formula, case, theory, remark, shortest bond length Cu-Cu [Å], longest bond length Cu-Cu [Å], bond length Cu-N (to the adsorbate) [Å]
bare Cu(111), "surface Cu atom (bonded to 9 Cu, and to N of the adsorbate; 0.1 Å above the adsorbate-free surface's top heavy atom; one of 3 alike) beside the adsorbed product of the step NMe2* → NMe* + CH3* (earlier: NMe2 is adsorbed alone), coverage 1.14 per nm²", r²SCAN+rVV10, the product may have lower forms, 2.45, 2.64, 1.90